Computed values

compound & symmetry & system & method & remark & result \\
\hline
monoclinic ZrO2 & P21/c & Sb on Zr's site, net spin 1 μB at charge 0 and 0 μB at charge -1 & DFT-HSE06 & one charge is never the lowest (negative U) & total mass-weighted distortion ΔQ (0/-1) 2.17 amu^½ Å; maximum atomic displacement between charge states 0 and -1 0.20 Å \\
α-quartz SiO2 & P3221 & Zr on Si's site next to Zr on Si's site, net spin 0 μB at charge 0 and 1 μB at charge -1, in a metastable form at charge 0 & DD-r2SCAN & the same atoms are lower as another defect; the pair isn't bound at some charges & total mass-weighted distortion ΔQ (0/-1) 4.93 amu^½ Å; maximum atomic displacement between charge states 0 and -1 0.54 Å \\
IGZO (InGaZnO4) & P2/m & native oxygen interstitial complexed with a native oxygen interstitial, cation-ordered structure, total magnetic moment 0 μB for q = 0 and 1 μB for q = -1, metastable configuration at q = 0 & DD-r2SCAN & it has rearranged away from the named sites; one charge is never the lowest (negative U); the pair isn't bound at some charges & total mass-weighted distortion ΔQ (0/-1) 7.95 amu^½ Å; maximum atomic displacement between charge states 0 and -1 1.30 Å \\
bixbyite indium(III) oxide & - & indium vacancy complexed with fluorine in an interstitial position, on In bonded to 6 O at 2.19 Å on average, magnetization 2 μB per cell at charge 0 and 1 μB per cell at charge -1 & DD-r2SCAN & the same atoms are lower as another defect; one charge is never the lowest (negative U) & total mass-weighted distortion ΔQ (0/-1) 3.87 amu^½ Å; maximum atomic displacement between charge states 0 and -1 0.43 Å \\
interstitial oxygen near the interface between amorphous HfO2 and the underlying amorphous In2O3 & - & 1.7 Å into the amorphous HfO2 from interface 2, bonded to 2 In + 1 O at charge +2, bonded to 2 Hf + 1 In at charge -2 & DFT-HSE06 & one site in one model; one charge is only metastable; the defect moves or rebonds away from this site; not converged with the cell's size; this method missed its lab check; includes rebonding & mass-weighted distortion ΔQ (0/-1) 33.1 amu^½ Å \\
silicon (Si) & - & substitutional tellurium complexed with oxygen in an interstitial position, net magnetization 1 μB (q = +1), 0 μB (q = 0) & HISS & depends on the cell's size & total mass-weighted distortion ΔQ (+1/0) 0.41 amu^½ Å; maximum atomic displacement between charge states +1 and 0 0.04 Å \\
monoclinic hafnia & P2_1/c & tungsten substituting for hafnium complexed with hydrogen in an interstitial position, N↑ − N↓ equivalent to 1 μB at q = +2 and 2 μB at q = +1, higher-lying local minimum at q = +1 & DD-r2SCAN & the pair isn't bound at some charges & total mass-weighted distortion ΔQ (+2/+1) 1.72 amu^½ Å; maximum atomic displacement between charge states +2 and +1 0.11 Å \\
4H-silicon carbide & - & magnesium substituting for silicon complexed with a native carbon interstitial, at the k site of the Si sublattice, magnetization 0 μB (charge state +2) and 1 μB (charge state +1), metastable geometry in charge state +1 & HISS & the same atoms are lower as another defect & total mass-weighted distortion ΔQ (+2/+1) 1.64 amu^½ Å; maximum atomic displacement between charge states +2 and +1 0.20 Å \\
gallium(III) phosphide (GaP) & - & molybdenum substituting for gallium, net magnetization 2 μB (q = +1), 1 μB (q = 0) & DFT-r2SCAN & - & total mass-weighted distortion ΔQ (+1/0) 0.98 amu^½ Å; maximum atomic displacement between charge states +1 and 0 0.03 Å \\
β-silicon nitride & - & nitrogen vacancy complexed with hydrogen in an interstitial position, N site type: 3 × Si at mean 1.73 Å, spin polarization 0 μB at q = 0 and 1 μB at q = -1, metastable minimum used for q = -1 & HISS & one charge is never the lowest (negative U) & total mass-weighted distortion ΔQ (0/-1) 1.78 amu^½ Å; maximum atomic displacement between charge states 0 and -1 0.23 Å \\
α-aluminum oxide & - & mercury substituting for aluminum, net magnetization 1 μB (q = +2), 2 μB (q = +1) & DD-r2SCAN & - & total mass-weighted distortion ΔQ (+2/+1) 1.71 amu^½ Å; maximum atomic displacement between charge states +2 and +1 0.11 Å \\
gallium(III) nitride (GaN) & - & lithium substituting for gallium complexed with scandium substituting for gallium, net magnetization 1 μB (q = -1), 0 μB (q = -2) & HISS & - & total mass-weighted distortion ΔQ (-1/-2) 1.92 amu^½ Å; maximum atomic displacement between charge states -1 and -2 0.22 Å \\
gallium(III) arsenide (GaAs) & - & gold in an interstitial position, N↑ − N↓ equivalent to 1 μB at q = 0 and 0 μB at q = -1, higher-lying local minimum at q = -1 & DFT-r2SCAN & one charge is never the lowest (negative U) & total mass-weighted distortion ΔQ (0/-1) 5.51 amu^½ Å; maximum atomic displacement between charge states 0 and -1 0.40 Å \\
interstitial oxygen near the interface between amorphous Al2O3 and the underlying amorphous InGaZnO4 & - & 6.0 Å into a-InGaZnO4 from interface 2, q = +2: 2 O neighbours, q = -2: 1 Ga + 3 In + 1 Zn neighbours & DFT-HSE06 & one site in one model; a metastable level; the glass itself may hold the carrier; the defect moves or rebonds away from this site; this method missed its lab check; includes rebonding & mass-weighted distortion ΔQ (0/-1) 21.7 amu^½ Å \\
regular O atom (as a self-trapping site) near the interface of amorphous HfO2 on amorphous SiO2 & - & a-HfO2 side, 1.1 Å from interface 1, site with 2 Hf nearest neighbors & DFT-HSE06 & one site in one model; the glass itself may hold the carrier; this method missed its lab check; includes rebonding & mass-weighted distortion ΔQ (+2/0) 10.7 amu^½ Å \\
tetragonal STO & I4/mcm & cobalt substituting for titanium, N↑ − N↓ equivalent to 1 μB at q = 0 and 2 μB at q = -1, higher-lying local minimum at q = -1 & DD-r2SCAN & the spin is unsure; a lower electronic state was found; depends on the cell's size; may include a distortion of the host itself & total mass-weighted distortion ΔQ (0/-1) 3.01 amu^½ Å; maximum atomic displacement between charge states 0 and -1 0.19 Å \\
disilicon dinitride oxide (Si2N2O) & Cmc2_1 & titanium substituting for silicon, net magnetization 0 μB (q = 0), 1 μB (q = -1) & HISS & - & total mass-weighted distortion ΔQ (0/-1) 1.69 amu^½ Å; maximum atomic displacement between charge states 0 and -1 0.22 Å \\
interstitial oxygen near the interface between amorphous Al2O3 and the underlying amorphous InGaZn4O7 & - & host a-Al2O3, depth from interface 1: 0.1 Å, bonded neighbors: 2 O at q = +2, 2 Al and 3 Zn at q = -2 & DFT-HSE06 & one site in one model; a metastable level; not converged with the cell's size; its depth differs with its charge; this method missed its lab check; includes rebonding & mass-weighted distortion ΔQ (+2/+1) 19.4 amu^½ Å \\
interstitial H near the Si3N4/Si(001) interface & - & host a-Si3N4, depth from interface 2: 1.5 Å, bonded neighbors: 1 N at q = +1, 1 Si at q = -1 & DFT-HSE06 & one site in one model; one charge is only metastable; its depth differs with its charge; this method missed its lab check; includes rebonding & mass-weighted distortion ΔQ (+1/-1) 11.4 amu^½ Å \\
cassiterite (stannic oxide) & - & zinc substituting for tin, net magnetization 2 μB (q = 0), 1 μB (q = -1) & DFT-HSE06 & the same atoms are lower as another defect & total mass-weighted distortion ΔQ (0/-1) 3.34 amu^½ Å; maximum atomic displacement between charge states 0 and -1 0.18 Å \\
cubic yttria & - & nitrogen substituting for oxygen, net magnetization 2 μB (q = +3), 1 μB (q = +2) & DD-r2SCAN & it has rearranged away from the named sites; one charge is never the lowest (negative U) & total mass-weighted distortion ΔQ (+3/+2) 2.52 amu^½ Å; maximum atomic displacement between charge states +3 and +2 0.18 Å \\
sphalerite (zinc sulphide) & - & titanium substituting for zinc, net magnetization 0 μB (q = +2), 1 μB (q = +1) & HISS & - & total mass-weighted distortion ΔQ (+2/+1) 2.08 amu^½ Å; maximum atomic displacement between charge states +2 and +1 0.10 Å \\
ordered Hf0.5Zr0.5O2 & Pc & oxygen divacancy, on the O site with 2 Hf + 2 Zr neighbours at a mean 2.19 Å and the O site with 2 Hf + 2 Zr neighbours at a mean 2.19 Å, net spin 1 μB at charge -1 and 0 μB at charge -2, metastable configuration at charge -2 & HISS & one charge is never the lowest (negative U) & total mass-weighted distortion ΔQ (-1/-2) 2.18 amu^½ Å; maximum atomic displacement between charge states -1 and -2 0.15 Å \\
O vacancy near the interface of Hf0.5Zr0.5O2/SiO2 on the Si(001) substrate & - & 1.1 Å into the amorphous Hf0.5Zr0.5O2 from interface 2, the first interface of SiO2 with Hf0.5Zr0.5O2, at a site bonded to 1 Hf + 2 Zr & DFT-HSE06 & one site in one model; a metastable level; not converged with the cell's size; a lower structure may be missing; this method missed its lab check; includes rebonding & mass-weighted distortion ΔQ (+2/+1) 10.8 amu^½ Å \\